First-principles data

## crystalline IrRh on amorphous ZrO2 with 4.5 O/nm² between them
DFT (r2SCAN) results
remark: a learned potential made the glass
separated-electrode WF: 6.069 eV
work of separation with slabs frozen at the interface geometry: 1.760 J m⁻²

## largely disordered CdCu on HfO2
DFT (r2SCAN) results
remark: a learned potential made the glass
separated-electrode WF: 4.083 eV
work of separation with slabs frozen at the interface geometry: 0.796 J m⁻²

## NiTl on ZrO2
DFT (r2SCAN) results
remark: a learned potential made the glass
separated-electrode WF: 3.617 eV
work of separation with slabs frozen at the interface geometry: 0.362 J m⁻²

## crystalline HfScN2 on amorphous HfO2 with 4.5 O/nm² between them
DFT (r2SCAN) results
remark: a learned potential made the glass
separated-electrode WF: 5.197 eV